Pd3Rh [Cmmm]; DFT-LDA; near-Fermi-level density of states (DOS, window half-width ≈ 0.2 eV): 1.859 states/eV per atom; average band velocity magnitude at E_F: 2.695 10⁵ m/s
HgIn2Pt3 [P4/mmm]; DFT (r2SCAN); near-Fermi-level density of states (DOS, window half-width ≈ 0.2 eV): 0.408 states/eV per atom